SCAN predicts that the Al_Ge defect in Ge1 O4 Sn1 [Pc] (substituted fraction x = 1/4) (remark: doubtful: it includes the strain energy of another functional's geometry) has a substitution energy of -1.2 eV.
PBEsol predicts that Ga substituting for Sn in SnPb2Se2Te [C2/m] (1 in 5) (remark: doubtful) has a substitution energy of 0.3 eV.
PET-MAD-S 1.6 (machine-learned potential) predicts that the Cd_Sn defect in Au2 In3 Sn1 [R3m] (substituted fraction x = 1/4) has a substitution energy of -0.3 eV.
RPBE+D3 gives C substituting for N (site 3 of 8) in Si5GeN8 [Pm] (1 in 16) (remark: doubtful: it includes the strain energy of another functional's geometry) a substitution energy of 3.0 eV.
r2SCAN predicts that the Hg_Ag defect in Ag1 C1 Cd2 Cl1 [Pm] (substituted fraction x = 1/6) (remark: doubtful) has a substitution energy of 0.5 eV.
PBEsol predicts that the Bi_Ge defect (next to 3 Ge and 1 Si) in Ge1 Si1 [P2_1/m] (+2% biaxial strain in the (001) plane (cubic {110}), 1 in 16 substituted) has a substitution energy of 1.2 eV.
SevenNet-0 (machine-learned potential) gives H substituting for O (next to 3 Mg and 3 Zn) in Mg3ZnO4 [R-3m] (1 in 16) a substitution energy of 4.9 eV.
PET-MAD-S 1.6 (machine-learned potential) predicts that the Si_P defect (site 9 of 10) in Al1 As2 Ga10 In1 P10 [P1] (substituted fraction x = 1/10) has a substitution energy of 1.1 eV.
PET-OMAD-S (machine-learned potential) gives vanadium on the Ti site in C1 N1 Ti2 [R-3m] (substituted fraction x = 1/14) a substitution energy of 1.2 eV.
RPBE+D3 gives the Se_P defect in Al4 As1 P2 Sb1 [P-42m] (substituted fraction x = 1/8) (remark: doubtful: it includes the strain energy of another functional's geometry) a substitution energy of 0.4 eV.
SevenNet-l3i5 (machine-learned potential) predicts that As substituting for Te (site 5 of 5) in Hg4ZnTe5 [Cm] (1 in 15) has a substitution energy of 0.5 eV.
LAK gives Sn substituting for Al (6-fold site) in Al2SiO5 [Pnnm] (1 in 8) (remark: doubtful: it includes the strain energy of another functional's geometry) a substitution energy of 7.0 eV.
LAK predicts that the P_Si defect (next to 4 Sn) in Ge1 Si1 Sn2 [P3m1] (substituted fraction x = 1/8) (remark: doubtful: it includes the strain energy of another functional's geometry) has a substitution energy of 0.2 eV.
PBEsol gives the B_C defect (site 2 of 4) in C4 Nb1 Si3 [P3m1] (substituted fraction x = 1/16) a substitution energy of 0.8 eV.
PET-MAD-S 1.6 (machine-learned potential) gives the Ba_La defect in tetragonal LaC2 (substituted fraction x = 1/8) a substitution energy of 1.2 eV.
AM05 gives the N_O defect (next to 1 Ti) in Ba1 O6 Pb1 Ti2 [I4mm] (substituted fraction x = 1/18) (remark: doubtful: it includes the strain energy of another functional's geometry) a substitution energy of 4.9 eV.
PBE gives Y substituting for La in La2Pd5Au5 [P-3m1] (1 in 6) a substitution energy of 0.4 eV.
PBEsol gives the S_O defect (site 1 of 3) in Al5 Ba1 O9 [P6_3/mmc] (substituted fraction x = 1/18) (remark: doubtful: it includes the strain energy of another functional's geometry) a substitution energy of 3.3 eV.
r2SCAN gives the N_C defect in Zr2CS MAX phase [P6_3/mmc] (substituted fraction x = 1/8) (remark: doubtful: it includes the strain energy of another functional's geometry) a substitution energy of -1.2 eV.
LDA predicts that the Mo_Nb defect in Nb1 S4 Sb1 [P3m1] (substituted fraction x = 1/4) (remark: doubtful: it includes the strain energy of another functional's geometry) has a substitution energy of 1.2 eV.
PBEsol gives the Co_Pt defect in pyrite-type PtSb2 [Pa-3] (substituted fraction x = 1/8) a substitution energy of 1.1 eV.
MACE-MPA-0+D3(BJ) (machine-learned potential) predicts that the Sc_W defect in Mo1 S2 Se2 W1 [P-6m2] (substituted fraction x = 1/4) has a substitution energy of -1.1 eV.
PBEsol predicts that the Sb_As defect in As2 O1 Sr4 [I4/mmm] (substituted fraction x = 1/10) has a substitution energy of 0.1 eV.
PBE gives the Ge_P defect in As3 In4 P1 [P-43m] (substituted fraction x = 1/4) (remark: doubtful) a substitution energy of 1.1 eV.
MACE-MPA-0 (machine-learned potential) predicts that C substituting for N in BaSrNBr [R3m] (1 in 7) has a substitution energy of 2.8 eV.
PET-OMat-S (machine-learned potential) gives the P_Si defect (site 3 of 5) in Ge5 Si5 Sn2 [Pm] (substituted fraction x = 1/10) a substitution energy of -0.2 eV.
MACE-MPA-0 (machine-learned potential) predicts that the Zn_Al defect (site 1 of 3) in Al1 In1 N2 [Cm] (substituted fraction x = 1/9) has a substitution energy of 3.2 eV.
PET-OMAD-S (machine-learned potential) gives the Ga_Pd defect in Pd [Fm-3m] (substituted fraction x = 1/27) a substitution energy of -2.1 eV.
LDA predicts that the Mn_Fe defect in Bi2 Fe1 O6 Sc1 [R3] (substituted fraction x = 1/4) (remark: not the ground state; doubtful: it includes the strain energy of another functional's geometry) has a substitution energy of -1.0 eV.
PBE predicts that N substituting for O (1-fold site) in PbVO3 [P4mm] (1 in 18) (remark: doubtful: it includes the strain energy of another functional's geometry) has a substitution energy of 2.7 eV.
MACE-MPA-0 (machine-learned potential) predicts that Sn substituting for In in CuPt-ordered InGaAs2 [R3m] (1 in 7) has a substitution energy of 0.7 eV.
PET-OMat-S (machine-learned potential) predicts that the In_Pb defect (site 1 of 2) in Cd1 Pb3 Se4 [R-3m] (substituted fraction x = 1/12) has a substitution energy of 0.4 eV.